{"compound": "MnS", "space_group": "I4̄m2, tetragonal", "method": "SCAN", "net moment [μB/atom]": 0.00}